Calculated properties

At the PBEsol level, CaCdF4 (P4/mmm) (1/1 SL) shows a Tr(κ_L)/3 at 300 K of 3.665 W/m·K, a lattice contribution to the thermal conductivity normal to the c axis at 300 K of 3.832 W/m·K, a lattice thermal conductivity in the c direction at 300 K of 3.331 W/m·K and a mean phonon thermal conductivity κ_ph at 300 K, excluding phonon-isotope scattering of 3.674 W/m·K.
At the N12-SX level, FrCsAgGaCl6 (F-43m) (lattice parameters set to FrCsAgInCl6 values) shows a calculated band gap of 2.35 eV.
At the LDA level, BSi2As (I-42d) (lattice parameters set to BSi2P values) shows a density of states N(E) averaged over approximately E_F ± 0.2 eV of 0.037 states/eV per atom.
According to r2SCAN, Ca2ZnTe3 (P6322) has a ΔH_f of -1.24 eV/atom.
At the r2SCAN level, Mo3TiC2Ge2 (P3m1) shows an atomic volume of 13.3 Å^3/atom.
According to PBEsol, Pd3PtGe4 (Pm) has a longitudinal wave speed c_L in a polycrystal of 4.651 km/s, a transverse acoustic velocity v_T in polycrystalline form of 2.346 km/s and a θ_D^el of 311.3 K.
According to MACE-MPA-0 (machine-learned potential), Be3Zn3TeSe5 (Cm) has an arithmetic mean of the Voigt and Reuss shear moduli of 31.15 GPa, an isotropic Young's modulus in the Voigt–Reuss–Hill (VRH) scheme of 80.28 GPa, a highest zone-center phonon frequency of the computed cell of 503.7 1/cm, an excess enthalpy over a mechanical mixture of R3m BeZnTe2 and R3m BeZnSe2 of 37.56 meV atom⁻¹, a polycrystalline Poisson's ratio ν (Hill average) of 0.288 and a longitudinal wave speed c_L in a polycrystal of 4.676 km/s.
At the r2SCAN level, LuLi2GaS4 (I-4) shows a ΔH_f of -1.53 eV/atom.